Calculated properties

We ran mTASK on MgCd3S4 (P-4m2) and found that its calculated VBM–CBM gap is 3.44 eV.